{"formula": "IrCaNaH₆", "sg": "F4̄3m, cubic", "case": "conduction electrons", "xc": "HSE06 + SOC", "thermopower at 600 K for a doping level of 1e+18 cm⁻³ [μV/K]": -596, "thermopower at 600 K for a doping level of 1e+19 cm⁻³ [μV/K]": -398, "thermopower at 600 K for a doping level of 1e+20 cm⁻³ [μV/K]": -208, "thermopower at 600 K for a doping level of 1e+21 cm⁻³ [μV/K]": -66}
{"formula": "GaMgTm", "sg": "P6̄2m, hexagonal", "case": "conduction electrons", "xc": "hybrid DFT (HSE06)", "thermopower at 600 K for a doping level of 1e+18 cm⁻³ [μV/K]": -29, "thermopower at 600 K for a doping level of 1e+19 cm⁻³ [μV/K]": -29, "thermopower at 600 K for a doping level of 1e+20 cm⁻³ [μV/K]": -30, "thermopower at 600 K for a doping level of 1e+21 cm⁻³ [μV/K]": -32}
{"formula": "Na₃NpO₆H₂", "sg": "Fdd2, orthorhombic", "case": "conduction electrons", "xc": "HSE06 + SOC", "remark": "The electrons are so heavy that they may hop rather than move in bands, which the calculation assumes", "thermopower at 600 K for a doping level of 1e+18 cm⁻³ [μV/K]": -815, "thermopower at 600 K for a doping level of 1e+19 cm⁻³ [μV/K]": -617, "thermopower at 600 K for a doping level of 1e+20 cm⁻³ [μV/K]": -418, "thermopower at 600 K for a doping level of 1e+21 cm⁻³ [μV/K]": -213}
{"formula": "Ga2TeSe2", "sg": "Cc", "case": "electrons", "xc": "r2SCAN + SOC", "thermopower at 600 K for a doping level of 1e+18 cm⁻³ [μV/K]": -539, "thermopower at 600 K for a doping level of 1e+19 cm⁻³ [μV/K]": -346, "thermopower at 600 K for a doping level of 1e+20 cm⁻³ [μV/K]": -190, "thermopower at 600 K for a doping level of 1e+21 cm⁻³ [μV/K]": -107}
{"formula": "PbBPO5", "sg": "P3121", "case": "electrons", "xc": "HSE06 + SOC", "thermopower at 600 K for a doping level of 1e+18 cm⁻³ [μV/K]": -709, "thermopower at 600 K for a doping level of 1e+19 cm⁻³ [μV/K]": -511, "thermopower at 600 K for a doping level of 1e+20 cm⁻³ [μV/K]": -314, "thermopower at 600 K for a doping level of 1e+21 cm⁻³ [μV/K]": -128}
{"formula": "sillimanite (Al₂SiO₅)", "sg": "Pnma, orthorhombic", "case": "conduction electrons", "xc": "r2SCAN + SOC", "thermopower at 600 K for a doping level of 1e+18 cm⁻³ [μV/K]": -475, "thermopower at 600 K for a doping level of 1e+19 cm⁻³ [μV/K]": -280, "thermopower at 600 K for a doping level of 1e+20 cm⁻³ [μV/K]": -111}
{"formula": "Sr₄SbAsO", "sg": "I4mm, tetragonal", "case": "conduction electrons", "xc": "r2SCAN + SOC", "thermopower at 600 K for a doping level of 1e+18 cm⁻³ [μV/K]": -446, "thermopower at 600 K for a doping level of 1e+19 cm⁻³ [μV/K]": -254, "thermopower at 600 K for a doping level of 1e+20 cm⁻³ [μV/K]": -99}
{"formula": "Cs2NiF6", "sg": "Fm-3m", "case": "electrons", "xc": "HSE06 + SOC", "remark": "The electrons are so heavy that they may hop rather than move in bands, which the calculation assumes", "thermopower at 600 K for a doping level of 1e+18 cm⁻³ [μV/K]": -814, "thermopower at 600 K for a doping level of 1e+19 cm⁻³ [μV/K]": -616, "thermopower at 600 K for a doping level of 1e+20 cm⁻³ [μV/K]": -417, "thermopower at 600 K for a doping level of 1e+21 cm⁻³ [μV/K]": -217}
{"formula": "MgSrB₂O₅", "sg": "P2₁/c, monoclinic", "case": "conduction electrons", "xc": "HSE06 + SOC", "thermopower at 600 K for a doping level of 1e+18 cm⁻³ [μV/K]": -493, "thermopower at 600 K for a doping level of 1e+19 cm⁻³ [μV/K]": -298, "thermopower at 600 K for a doping level of 1e+20 cm⁻³ [μV/K]": -124}
{"formula": "CrRb₂O₄", "sg": "Pnma, orthorhombic", "case": "conduction electrons", "xc": "r2SCAN + SOC", "remark": "The electrons are so heavy that they may hop rather than move in bands, which the calculation assumes", "thermopower at 600 K for a doping level of 1e+18 cm⁻³ [μV/K]": -811, "thermopower at 600 K for a doping level of 1e+19 cm⁻³ [μV/K]": -613, "thermopower at 600 K for a doping level of 1e+20 cm⁻³ [μV/K]": -414, "thermopower at 600 K for a doping level of 1e+21 cm⁻³ [μV/K]": -215}
{"formula": "ScCuBaTeSe₂", "sg": "Cmcm, orthorhombic", "case": "conduction electrons", "xc": "HSE06 + SOC", "thermopower at 600 K for a doping level of 1e+18 cm⁻³ [μV/K]": -543, "thermopower at 600 K for a doping level of 1e+19 cm⁻³ [μV/K]": -346, "thermopower at 600 K for a doping level of 1e+20 cm⁻³ [μV/K]": -163, "thermopower at 600 K for a doping level of 1e+21 cm⁻³ [μV/K]": -52}
{"formula": "MgCaSrBaSi₂O₈", "sg": "P3m1, trigonal", "case": "conduction electrons", "xc": "r2SCAN + SOC", "thermopower at 600 K for a doping level of 1e+18 cm⁻³ [μV/K]": -480, "thermopower at 600 K for a doping level of 1e+19 cm⁻³ [μV/K]": -285, "thermopower at 600 K for a doping level of 1e+20 cm⁻³ [μV/K]": -117, "thermopower at 600 K for a doping level of 1e+21 cm⁻³ [μV/K]": -71}